DFT results

Calculations on the etch step (*O)3Si(CH3) + H2O(g) → (*O)3Si(OH) + CH4(g) (H2O replacing CH3) on SiO2 (amorphous, Si-CH3 coverage 4.1 nm⁻²) (scission of the 1.84 Å bond at the Si with starting bonds Si-O 1.61, 1.64, 1.66 Å and Si-C 1.84 Å, in-plane cell area 1.45 nm²) with r2SCAN+rVV10 (remark: one patch of a glass that a learned potential made; one site of one small amorphous model) yield a Si-O distance at the transition state (a bond that the reaction forms) of 1.83 Å, a C-H distance at the transition state (a bond that the reaction forms) of 1.42 Å, a scissile O–H bond length in the transition structure of 1.17 Å, a scissile Si–C bond length in the transition structure of 2.19 Å and a TS imaginary frequency (lower bound) of 1168 cm⁻¹.

Calculations on the etch step (*Ge)(*GeH)(*Si)SiH + H2O(g) → (*Ge)(*GeH)(*Si)Si(OH) + H2(g) (H2O replacing H) on Si0.5Ge0.5(100)-(2×1) slab with every dimer atom bonded to a single H (starting geometry around one Si atom: bonds of 1.49 Å (Si-H), 2.36 Å (Si-Si), 2.40 and 2.45 Å (Si-Ge), in a cell of 1.22 nm²) with r2SCAN+rVV10 (remark: one random arrangement of the alloy) yield a silicon-oxygen distance in the transition-state geometry, for the bond that forms of 1.88 Å, a H-H distance at the transition state (a bond that the reaction forms) of 1.14 Å, an O-H separation at the saddle point (bond broken in the reaction) of 1.14 Å, a Si-H separation at the saddle point (bond broken in the reaction) of 1.75 Å and a lower bound on the magnitude of the transition-state imaginary frequency of 1180 cm⁻¹.